Compound & Space group & Theory & Result & observed \\
\hline
silica & #180 & GGA-PBEsol & cell parameter a 5.080 Å; lattice parameter c 5.559 Å; mass per unit volume 2.409 g/cm^3; average nearest-neighbor distance 1.615 Å; mean interatomic distance between silicon and its 4 nearest neighbouring atoms 1.615 Å & a = 4.997, c = 5.458 Å (β-quartz, high-temperature phase, listed with 575 C), density 2533 kg/m³ (β-quartz, high-temperature phase) \\
Cu$_{2}$InGaO$_{4}$ & #164 & GGA-PBE & cell parameter a 3.186 Å; lattice parameter c 11.64 Å & - \\